Ti substituted for W at the (211) twin boundary of C11b-type WSi2, substituting for W 1.6 Å from the boundary plane, one solute atom per 0.85 nm²
functional: r2SCAN meta-GGA
remark: not checked against measurements
segregation energy from a substitutional site in bulk WSi2 (negative if bound): -0.10 eV